When La8Ag2Au (#12) is calculated with r2SCAN, the field gradient Vzz (Ag) is 9.97 ×10²¹ V/m² and the field gradient's asymmetry (Ag) is 0.49.
When IrCuZn (C2/m) is calculated with r2SCAN, the field gradient Vzz (Cu) is 1.61 ×10²¹ V/m², the field gradient's asymmetry (Cu) is 0.68, the quadrupole coupling size (Cu) is 8.57 MHz, the highest NQR line (Cu) is 4.60 MHz, the field gradient Vzz (Zn) is 4.33 ×10²¹ V/m² and the field gradient's asymmetry (Zn) is 0.92.
When NaLaUS4 (Imma) is calculated with r2SCAN+rVV10, the field gradient Vzz (Na) is 0.079 ×10²¹ V/m², the field gradient's asymmetry (Na) is 0.83, the quadrupole coupling size (Na) is 0.198 MHz, the highest NQR line (Na) is 0.110 MHz, the field gradient Vzz (La) is -8.91 ×10²¹ V/m² and the field gradient's asymmetry (La) is 0.64.
When MnTaO3F (P-1) is calculated with r2SCAN+U, the field gradient Vzz (Mn) is -9.02 ×10²¹ V/m², the field gradient's asymmetry (Mn) is 0.59, the quadrupole coupling size (Mn) is 72.0 MHz, the highest NQR line (Mn) is 20.4 MHz, the field gradient Vzz (Ta) is 13.1 ×10²¹ V/m² and the field gradient's asymmetry (Ta) is 0.19.